Simulation summary

DFT-PBE predicts that orthorhombic Pt₃Cd₃SnSb (Pmm2) has a ΔEf of -0.2 eV/atom.